crystal & symmetry & case & theory & remark & binding energy of interstitial N to the vacancy (positive if they attract, without zero-point energy) [eV] & binding energy of interstitial N to the vacancy (positive if they attract, with zero-point energy from r2SCAN) [eV] \\
\hline
Ni$_3$Al & Pm$\bar{3}$m, cubic & V_Ni–N complex, N adjacent to 5 Ni & r²SCAN+rVV10 on rescaled r²SCAN geometries & not checked against measurements; run without spin, though r2SCAN would give the crystal moments & 0.46 & 0.46 \\